DFT results

[r2SCAN] Cl/Ge(100)-(2×1) (two Cl per dimer, one on each atom), recoil ejection of Cl from the surface, kick 25° from the outward normal at a random open azimuth to the Cl atom, which has 1 Cl-Ge bond to the surface and is outermost, 1.28 nm² cell at 0 K (remark: Bader's method divides the host's own bonds unreliably): mean Bader charge of the Ge bonded to it (before the kick) = 0.48 e